DFT results

Crystal; Symmetry; Method; E_g^dir − E_g (DD-r2SCANH) [eV]
GeSe6Si4; F-43m, no. 216; DD-r2SCANH with spin-orbit coupling; 0.00